{"formula": "amorphous Sb24Ge20S56", "xc": "r2SCAN+D3", "remark": "a learned potential made the glass", "calculated band gap Eg excluding band-tail states [eV]": 1.76}
{"formula": "amorphous Ga15As44S41 (at.%)", "xc": "HSE06", "remark": "a learned potential made the glass", "calculated band gap Eg excluding band-tail states [eV]": 2.07}
{"formula": "a-GeSiAsS (atomic ratio Ge:Si:As:S = 7:20:27:46)", "xc": "HSE06", "remark": "a learned potential made the glass", "calculated band gap Eg excluding band-tail states [eV]": 2.65}
{"formula": "a-GeTeSe (atomic ratio Ge:Te:Se = 34:24.4:41.6)", "xc": "HSE06", "remark": "a learned potential made the glass", "calculated band gap Eg excluding band-tail states [eV]": 1.69}
{"formula": "amorphous Ge25Te75", "xc": "HSE06", "remark": "a learned potential made the glass", "calculated band gap Eg excluding band-tail states [eV]": 1.30}